- Ag2GaAlTe4 (I-4): r2SCAN meta-GGA (remark: signs depend on the cell's orientation) frequency-doubling coefficient d14 96.8 pm/V, frequency-doubling coefficient d31 -11.7 pm/V
- cubic HoHO (F-43m, #216): r2SCAN meta-GGA (remark: signs depend on the cell's orientation) frequency-doubling coefficient d14 4.31 pm/V
- MgBeSi2As4 (I-4): r2SCAN meta-GGA (remark: signs depend on the cell's orientation) frequency-doubling coefficient d14 -48.0 pm/V, frequency-doubling coefficient d31 9.79 pm/V
- Zn3In2Te6 (R3): r2SCAN meta-GGA (remark: signs depend on the cell's orientation) frequency-doubling coefficient d33 122 pm/V, frequency-doubling coefficient d31 -31.0 pm/V, frequency-doubling coefficient d11 14.1 pm/V, frequency-doubling coefficient d22 -0.73 pm/V
- monoclinic Ga₂TeSeS (Cc, #9): r2SCAN meta-GGA (remark: signs depend on the cell's orientation) frequency-doubling coefficient d33 -35.6 pm/V, frequency-doubling coefficient d32 16.2 pm/V, frequency-doubling coefficient d31 13.8 pm/V, frequency-doubling coefficient d11 -11.1 pm/V, frequency-doubling coefficient d12 -4.90 pm/V, frequency-doubling coefficient d13 -3.87 pm/V
- tetragonal ZnSnP₂ (P-4m2, #115): r2SCAN meta-GGA (remark: signs depend on the cell's orientation) frequency-doubling coefficient d31 -92.4 pm/V
- triclinic Bi₂MgTiO₆ (P1, #1): r2SCAN meta-GGA (remark: signs depend on the cell's orientation) frequency-doubling coefficient d11 7.56 pm/V, frequency-doubling coefficient d22 7.17 pm/V, frequency-doubling coefficient d32 -3.38 pm/V, frequency-doubling coefficient d31 -3.33 pm/V, frequency-doubling coefficient d12 3.17 pm/V, frequency-doubling coefficient d33 -2.36 pm/V
- Al5C3N (P63mc): r2SCAN meta-GGA (remark: signs depend on the cell's orientation) frequency-doubling coefficient d31 4.73 pm/V, frequency-doubling coefficient d33 -2.48 pm/V
- triclinic Sb₆O₅F₈ (P1, #1): r2SCAN meta-GGA (remark: signs depend on the cell's orientation) frequency-doubling coefficient d14 0.45 pm/V, frequency-doubling coefficient d16 -0.34 pm/V, frequency-doubling coefficient d23 -0.24 pm/V, frequency-doubling coefficient d12 -0.21 pm/V
- trigonal Ca₃Al₃NbSi₂O₁₄ (P321, #150): r2SCAN meta-GGA (remark: signs depend on the cell's orientation) frequency-doubling coefficient d11 -0.82 pm/V
- rhombohedral ZnGa₄As₄S (R3m, #160): r2SCAN meta-GGA (remark: signs depend on the cell's orientation) frequency-doubling coefficient d33 -91.0 pm/V, frequency-doubling coefficient d22 69.4 pm/V, frequency-doubling coefficient d31 39.8 pm/V
- orthorhombic Zn₂NF (Pna2₁, #33): r2SCAN meta-GGA (remark: signs depend on the cell's orientation) frequency-doubling coefficient d33 -1.56 pm/V, frequency-doubling coefficient d31 1.31 pm/V, frequency-doubling coefficient d32 0.07 pm/V
- tetragonal Ba₂Ca₂SbAsO (I4mm, #107): r2SCAN meta-GGA (remark: signs depend on the cell's orientation) frequency-doubling coefficient d31 -14.7 pm/V, frequency-doubling coefficient d33 2.32 pm/V
- tetragonal Zn₂AuGaTe₄ (I-42m, #121): r2SCAN meta-GGA (remark: signs depend on the cell's orientation) frequency-doubling coefficient d14 143 pm/V
- Zn2BeO3 (Imm2): r2SCAN meta-GGA (remark: signs depend on the cell's orientation) frequency-doubling coefficient d31 5.24 pm/V, frequency-doubling coefficient d33 2.91 pm/V, frequency-doubling coefficient d32 -1.92 pm/V
- LaYO2Te (I4mm): r2SCAN meta-GGA (remark: signs depend on the cell's orientation) frequency-doubling coefficient d33 -2.77 pm/V, frequency-doubling coefficient d31 2.03 pm/V
- tetragonal MgCdZn₂S₄ (I-42m, #121): r2SCAN meta-GGA (remark: signs depend on the cell's orientation) frequency-doubling coefficient d14 7.84 pm/V
- triclinic ZnIn₂Te₃S (P1, #1): r2SCAN meta-GGA (remark: signs depend on the cell's orientation) frequency-doubling coefficient d13 -7.58 pm/V, frequency-doubling coefficient d33 -4.73 pm/V, frequency-doubling coefficient d16 3.68 pm/V, frequency-doubling coefficient d22 2.73 pm/V
- monoclinic TaSb₃O₈ (Pc, #7): r2SCAN meta-GGA (remark: signs depend on the cell's orientation) frequency-doubling coefficient d32 2.64 pm/V, frequency-doubling coefficient d13 -1.62 pm/V, frequency-doubling coefficient d33 -1.17 pm/V, frequency-doubling coefficient d11 -1.06 pm/V, frequency-doubling coefficient d12 -0.73 pm/V, frequency-doubling coefficient d31 0.18 pm/V
- monoclinic KLaP₄O₁₂ (P2₁, #4): r2SCAN meta-GGA (remark: signs depend on the cell's orientation) frequency-doubling coefficient d23 -0.37 pm/V, frequency-doubling coefficient d22 0.29 pm/V, frequency-doubling coefficient d16 -0.08 pm/V, frequency-doubling coefficient d14 0.04 pm/V
- orthorhombic K₄ZnBi₂ (C222₁, #20): r2SCAN meta-GGA (remark: signs depend on the cell's orientation) frequency-doubling coefficient d14 11.5 pm/V
- CaHfV2O8 (I-4m2): r2SCAN meta-GGA (remark: signs depend on the cell's orientation) frequency-doubling coefficient d31 -2.10 pm/V
- monoclinic Na₂In₂SiS₆ (Cc, #9): r2SCAN meta-GGA (remark: signs depend on the cell's orientation) frequency-doubling coefficient d33 -5.49 pm/V, frequency-doubling coefficient d11 4.22 pm/V, frequency-doubling coefficient d13 -4.16 pm/V, frequency-doubling coefficient d31 2.12 pm/V, frequency-doubling coefficient d32 1.92 pm/V, frequency-doubling coefficient d12 -0.97 pm/V
- orthorhombic BaSrAl₄O₈ (Imm2, #44): r2SCAN meta-GGA (remark: signs depend on the cell's orientation) frequency-doubling coefficient d33 -0.70 pm/V, frequency-doubling coefficient d32 0.60 pm/V, frequency-doubling coefficient d31 0.45 pm/V